Calculated properties

Q: What does Boltzmann equation in the hybrid HSE06 give for CuHgMn$_2$O$_6$ (copper mercury manganese oxide) [C2/m] (remark: without scattering by spins)?
A: The κ$_{ph}$ anisotropy ratio (max/min, 300 K, HSE06-BTE) is 6.12, the lowest directional lattice thermal conductivity at room temperature from the Boltzmann transport equation with HSE06 is 7.76 W m-1 K-1, the HSE06-BTE ⟨κ$_l$⟩ at room temperature is 26.39 W m-1 K-1 and the κ$_l$,avg (HSE06, T = 300 K, grain size 20 nm) is 7.25 W m-1 K-1.

Task: estimate the strained cells' levels (r²SCAN, without spin-orbit coupling) result for Mg$_4$CdSe$_5$ (magnesium cadmium selenide) [Cmc2$_1$] (temperature: 900, bands: hse06, carriers: electrons, doping: 19).
Answer: deformation potential Ξ of the conduction band 3.1 eV

Task: estimate the r²SCAN+rVV10 result for tetragonal silver indium selenide.
Answer: E$_f$ -0.50 eV per atom
Measurements on it find a formation enthalpy of -241.8 kJ/mol.

Q: What does r²SCAN+rVV10 give for Ti$_5$CN$_4$ [R$\bar{3}$m]?
A: The bulk elastic modulus is 294 GPa.

Q: What does r²SCAN+rVV10 give for K4BeAs2 [R-3m]?
A: The D$_{calc}$ is 2.22 g cm⁻³, the E$_{compound}$ − E$_{competing}$ phases is -48 meV/atom and the cohesive energy is 2.51 eV per atom.

Q: What does r²SCAN+U+rVV10 give for CaVSi2O6 [C2/c]?
A: The G-modulus is 67 GPa and the Young's modulus of elasticity is 170 GPa.

Q: What does HSE06 give for Cs$_2$Te$_3$ (cesium telluride) [Cmc2$_1$]?
A: The calculated E$_{gap}$ is 1.20 eV.

Task: estimate the HSE06+D3 result for Tl$_3$SbBr$_6$ [P2$_1$/c].
Answer: calculated E$_{gap}$ 2.35 eV

Q: What does r²SCAN+rVV10 give for HfZr$_5$N$_3$ (hafnium zirconium nitride) [Cmmm]?
A: The hyperbolic bandwidth is 0.00 eV, the chroma C* is 1, the lightness L* is 71, the a* value is 0.00, the b* (yellowness/blueness) is 1 and the minimum plasma frequency over polarization directions is 2.97 eV.

Q: What does phonons alone in r²SCAN, at 300 K give for Hf$_3$TiN$_4$ (hafnium titanium nitride) [R$\bar{3}$m]?
A: The electron λ$_{mfp}$ (300 K, r2SCAN) is 3.9 nm.

Q: What does r²SCAN give for NiRuSe$_4$ (nickel ruthenium selenide) [P2$_1$/c]?
A: The D$_{calc}$ is 7.30 g cm⁻³, the E$_{compound}$ − E$_{competing}$ phases is 8 meV/atom and the cohesive energy is 3.93 eV per atom.

Task: estimate the DD-RSH-CAM result for Ca2NdTaO6 [P21] (remark: 4f levels left out).
Answer: calculated E$_{gap}$ 7.49 eV